formula & symmetry & functional & specific surface energy [J m⁻²] \\
\hline
I$_2$La$_2$Te (0001) surface & R-3m, no. 166 & r2SCAN+D4 & 0.1 \\